Calculated properties

When the gas-phase reaction SnCl4(NCMe) → SnCl4 + MeCN (NCMe: acetonitrile) is calculated with r²SCAN-D4//PBE0-D3(BJ) (remark: not checked against measurements), the bond dissociation enthalpy, ΔH_298 is 26.6 kJ mol⁻¹.
When the gas-phase reaction BMeF2 → BF2 + Me is calculated with ωB97M-V//PBE0-D3(BJ) (remark: not checked against measurements), the bond dissociation enthalpy, ΔH_298 is 467.6 kJ mol⁻¹, the reaction Gibbs free energy at 298 K and 1 bar is 422 kJ mol⁻¹, the reaction Gibbs free energy at 500 K and 1 bar is 390 kJ mol⁻¹ and the reaction Gibbs free energy at 700 K and 1 bar is 358 kJ mol⁻¹.
We ran CCSD(T)//PBE0-D3(BJ) on the gas-phase reaction InH3(NH2Me) → InH3 + MeNH2 and found that its bond dissociation enthalpy, ΔH_298 is 84.6 kJ mol⁻¹.
We ran PBE0-D3(BJ) on the gas-phase reaction NH2I → NHI + H (remark: not checked against measurements) and found that its bond dissociation enthalpy, ΔH_298 is 382.6 kJ mol⁻¹ and its entropy of reaction, ΔS_rxn (T = 298 K, P = 1 bar) is 115 J/(mol K).
When the gas-phase reaction SiBr2 → SiBr + Br is calculated with PBE0-D3(BJ), the bond dissociation enthalpy, ΔH_298 is 358.7 kJ mol⁻¹ and the entropy of reaction, ΔS_rxn (T = 298 K, P = 1 bar) is 117 J/(mol K).
When the gas-phase reaction SiCl(NMe2)3 → Si(NMe2)3 + Cl is calculated with ωB97M(2)//PBE0-D3(BJ), the bond dissociation enthalpy, ΔH_298 is 499.9 kJ mol⁻¹.
We ran CCSD(T)//PBE0-D3(BJ) on the gas-phase reaction TiCl2(OH)2 → TiCl(OH)2 + Cl and found that its bond dissociation enthalpy, ΔH_298 is 389.7 kJ mol⁻¹.
When the gas-phase reaction HfCl3(Me-amd) → HfCl3 + Me-amd (Me-amd: N,N'-dimethylacetamidinato) is calculated with PBE0-D3(BJ) (remark: not checked against measurements), the bond dissociation enthalpy, ΔH_298 is 477.2 kJ mol⁻¹ and the entropy of reaction, ΔS_rxn (T = 298 K, P = 1 bar) is 171 J/(mol K).